DFT results

compound & space group & functional & computed minimum vertical gap between the valence and conduction bands [eV] \\
\hline
hexagonal SrGaSiH & No. 186 & HSE06 & 1.07 \\